Simulation summary

crystal  symmetry  case  theory  result
TiFeN2  #141  -  DFT (r2SCAN)  volume 9.5 Å³ per atom
KRb2Cl3  #164  -  DFT (PBE)  density 2.44 g/cm³; energy above competing phases 3 meV/atom; cohesive energy 3.10 eV/atom
NbHfYO6  #7  -  DFT (r2SCAN)  volume 12.1 Å³ per atom
CsLi4Cl5  Cmc21  -  r2SCAN+rVV10  density 2.43 g/cm³; cohesive energy 3.49 eV/atom
S2O3F4  #146  -  r2SCAN+D4  energy of formation -1.54 eV per atom
MnCuGe  F-43m  -  DFT (r2SCAN)  density 6.74 g/cm³; cohesive energy 3.75 eV/atom; states at Fermi level 0.22 per eV per atom
VCrCuO5  #15  -  r2SCAN+U  density 4.47 g/cm³; energy above competing phases 30 meV/atom
CrRbCl3  #15  -  PBE+U  energy of formation -1.76 eV per atom
AcPbTlSe6  #108  -  DFT (r2SCAN)  volume 29.7 Å³ per atom
GdScB4  P6/mmm  -  DFT (r2SCAN)  density 6.06 g/cm³; cohesive energy 6.17 eV/atom; states at Fermi level 0.30 per eV per atom
NbO  Pm-3m  -  PET-OMAD  rise of pressure for each kelvin at fixed volume and 300 K by a learned potential 3.86 MPa/K
AlPO4  #5  temperature: 1200  PET-MAD corrected by r2SCAN  mean linear thermal expansion from 300 K to 1200 K in dynamics under a potential corrected by DFT -2.9 10⁻⁶/K; largest less least expansion among the cell's axes, from 300 K to 1200 K, in dynamics under a potential corrected by DFT 3.1 10⁻⁶/K; size of the mean linear thermal expansion from 300 to 1200 K 2.9 10⁻⁶/K